Calculated properties

We ran HSE06 on a carbon dopant on an oxygen site complexed with a zinc dopant on a gallium site in β-Ga2O3 in C2/m, no. 12 (remark: shallow levels aren't counted) and found that its lowest stable charge state is -2 e.
We ran r2SCAN with HSE06 band edges on interstitial Rh in O3-NaRhO2 in R-3m and found that its luminescence band width at room temperature for capture of a hole by the defect with charge 0 is 0.28 eV.